Calculated properties

Ca₂Cd₂As₃ (space group C2/m, No. 12) / HSE06 hybrid DFT / theoretical least direct gap 0.98 eV / theoretical band gap with spin-orbit coupling 0.90 eV
Rb₂Zr₃OF₁₂ (space group R3̄m, No. 166) / HSE06 hybrid DFT / theoretical least direct gap 7.55 eV / theoretical band gap with spin-orbit coupling 7.54 eV
Ag₃UCl₂F₆ (space group C2/m, No. 12) / HSE06 hybrid DFT / theoretical least direct gap 2.96 eV
PbP₂O₆ (space group P2₁/c, No. 14) / HSE06 hybrid DFT / theoretical least direct gap 5.90 eV / theoretical band gap with spin-orbit coupling 5.47 eV / theoretical least direct gap with spin-orbit coupling 5.47 eV